First-principles data

| Compound | Symmetry | Method | Remark | Result |
|---|---|---|---|---|
| Ag₃Cu₂F₇ | I4/mmm | DFT-HSE06 | - | calculated E_g (direct) 3.60 eV |
| K₃HoBr₆ | P2₁/c | r²SCAN+rVV10 shifted to the HSE06 gap | 4f levels left out | absorption threshold for vertical transitions at α = 1 μm⁻¹ 5.93 eV; calculated absorption onset energy minus bandgap 0.03 eV; absorption threshold for vertical transitions at α = 10 μm⁻¹ 6.04 eV; direct-transition absorption coefficient α(589 nm) 0.00 per μm; ideal solar conversion efficiency of a 0.5 micron thick PV cell without phonon-assisted absorption 0.0 % |